Computed values

Formula; Space group; System; Theory; Remark; Result
Zn4CdSe4Te; #160; (11-20) surface, 4.1 Å film; HISS+SOC; -; calculated Eg (direct) 3.512 eV
alpha′-InAg3; #221; germanium substitutional on silver (Ge_Ag), 1 in 24; DFT (LDA); doubtful: it includes the strain energy of another functional's geometry; substitution energy 0.52 eV